Within MS2, GaAl3As2SbP (Pm) (remark: doubtful: it includes the strain energy of another functional's geometry) is found to have a ΔH_mix relative to GaAl3As2Sb2 (Pm) and GaAl3As2P2 (Pm) of 11.60 meV per atom.